At the TASK level, W_Hf near the a-HfO2/a-SiO2 interface (distance to interface 2 = 0.3 Å, in a-HfO2, O coordination number 7) (remark: one site in one model; the glass itself may hold the carrier; includes a wider rearrangement of the stack; not converged with the cell's size; the same calculation in HSE06 missed its lab check) shows a Fermi level above the amorphous HfO2 VBM at which charge states -3 and -4 have equal formation energy of 4.96 eV.
At the TASK level, near-interfacial V_O in an amorphous HfO2/Al2O3 bilayer, both layers amorphous (1.9 Å from interface 1 on the amorphous Al2O3 side) (remark: one site in one model; a metastable level in HSE06; a lower structure may be missing; the same calculation in HSE06 missed its lab check) shows a Fermi level above the amorphous HfO2 VBM at which charge states +2 and +1 have equal formation energy of 3.85 eV.